Calculated properties

We ran PBE+D3(BJ) on trigonal GaIn₃Te₂S₂ (P3m1) (under biaxial strain of +1.5% in the (0001) plane, other dimensions fixed) and found that its computed smallest direct gap is 0.357 eV.